Calculated properties

With DFT (PBEsol), we obtain for a Co-for-Hf substitution (Co_Hf) in hafnium dioxide (P42/nmc) (6.25% Co doping) a net μ_spin per cell of 5 Bohr magnetons and a largest atomic spin magnetic moment of 2.995 Bohr magnetons.